First-principles data

KAlSeTe (I212121), ε_[010] = +3.6%, uniaxial by HSE -> calculated direct band gap 3.242 eV, strain energy per atom 4.862 meV atom⁻¹, σ (uniaxial, tension positive) 1.321 GPa
Rh2O3(II)-type gallia by DFT-LDA -> calculated direct band gap 2.747 eV; vs observed: Ga2O3 (β, C2/m): smallest direct gap = 4.9 eV (ARPES)
LiYPtSi (F-43m) by TASK -> calculated direct band gap 1.661 eV
lithium lanthanum bismuth telluride Li2LaBiTe4 (P2/m), same cell size and shape as Li2YBiTe4 by AM05 -> calculated direct band gap 1.475 eV
Ca6S5Se (C2/m) by GGA-PBEsol -> calculated direct band gap 2.744 eV
Cs5F4Cl (C2/m) by HSE -> calculated direct band gap 6.537 eV
Al3B4N7 (R3m), at 5 GPa by HSE -> calculated direct band gap 5.454 eV
calcium silver gallium telluride Ca2AgGaTe4 (I-42m) by HSE -> calculated direct band gap 2.191 eV